At the DFT-PBEsol level, trigonal CsGaSbH (No. 156) shows a hole effective mass (harmonic mean over directions) of 0.104 mₑ, a Voigt–Reuss–Hill shear modulus of 17.00 GPa, a Young's modulus (Voigt–Reuss–Hill average) of 42.32 GPa, a C11 of 67.27 GPa and a C12 of 19.22 GPa.

According to DFT-r2SCAN, hexagonal LaAlCO (No. 186) has a hole effective mass (harmonic mean over directions) of 1.483 mₑ.

At the DFT (LDA) level, tetragonal BaSO₄ (barium sulfate) (No. 141) (remark: doubtful) shows a hole effective mass (harmonic mean over directions) of 5.017 mₑ.

At the DFT (LDA) level, monoclinic Al₂PAs (No. 12) (remark: doubtful) shows a hole effective mass (harmonic mean over directions) of 0.264 mₑ.

At the mTASK level, monoclinic Fr₂TlInI₃Br (No. 6) (remark: doubtful) shows a hole effective mass (harmonic mean over directions) of 1.192 mₑ.

According to r2SCAN+SOC, monoclinic Sc₃BiSeTe₅ (No. 8) has a hole effective mass (harmonic mean over directions) of 0.506 mₑ.

At the DFT (LDA) level, rhombohedral TlInCl₃ (No. 146) shows a hole effective mass (harmonic mean over directions) of 1.115 mₑ.

According to DFT-PBEsol, BeCdGeS3O (P1) has a hole effective mass (harmonic mean over directions) of 1.552 mₑ, a Voigt–Reuss–Hill shear modulus of 27.44 GPa, a Young's modulus (Voigt–Reuss–Hill average) of 71.38 GPa, a maximum phonon frequency at Γ (simulation cell) of 792.8 1/cm, a ΔE_mix vs. I-4 BeCdGeO₄ and I-4 BeCdGeS₄ of 33.13 meV atom⁻¹ and a VRH Poisson's ratio of 0.301.

At the DFT-r2SCAN level, Ba4N2Se (Cmcm) shows a hole effective mass (harmonic mean over directions) of 0.863 mₑ.

According to DFT-r2SCAN, KCa4Sb3 (P4/mmm) has a hole effective mass (harmonic mean over directions) of 0.339 mₑ.

At the DFT-PBEsol level, monoclinic Na₃Ag₂AuC₆ (No. 12) shows a hole effective mass (harmonic mean over directions) of 0.860 mₑ, a Voigt–Reuss–Hill shear modulus of 22.06 GPa, a Young's modulus (Voigt–Reuss–Hill average) of 56.82 GPa, a maximum phonon frequency at Γ (simulation cell) of 1988 1/cm, a ΔE_mix vs. P4/mmm NaAgC₂ and P4/mmm NaAuC₂ of -1.726 meV atom⁻¹ and a VRH Poisson's ratio of 0.288.

According to DFT-PBEsol, tetragonal MgCdZn₂Te₄ (No. 121) has a hole effective mass (harmonic mean over directions) of 0.234 mₑ, a Voigt–Reuss–Hill shear modulus of 17.04 GPa, a Young's modulus (Voigt–Reuss–Hill average) of 45.25 GPa, a C11 of 56.96 GPa and a C12 of 36.19 GPa.

According to mTASK, orthorhombic Cs₃TaSe₂Po₂ (No. 42) (remark: doubtful) has a hole effective mass (harmonic mean over directions) of 1.585 mₑ.

At the r2SCAN+D3(BJ) level, tetragonal AgYS₂ (No. 141) shows a hole effective mass (harmonic mean over directions) of 0.466 mₑ.

According to N12, Si3CO8 (P1) (remark: doubtful) has a hole effective mass (harmonic mean over directions) of 6.075 mₑ.

At the DFT-PBEsol level, cubic InNbF₆ (No. 225) shows a hole effective mass (harmonic mean over directions) of 1.016 mₑ, a Voigt–Reuss–Hill shear modulus of 3.33 GPa, a Young's modulus (Voigt–Reuss–Hill average) of 9.35 GPa, a C11 of 34.32 GPa and a C12 of 6.63 GPa.